| Compound | Space group | Functional | Result |
|---|---|---|---|
| (10-16) hexagonal Mg3S4Zr surface | P6_3/mmc | r²SCAN | surface energy γ 1.00 J/m^2 |
| monoclinic KLi2O2Rb | C2/m | r2SCAN+rVV10 | E_f -1.58 eV atom⁻¹ |
| MgSnO3 | R3c | r2SCAN+rVV10 | net spin moment 0.00 μ_B/atom |
| triclinic Hg3Mg8TcTe12 | P1 | r2SCANh | net spin moment 0.00 μ_B/atom |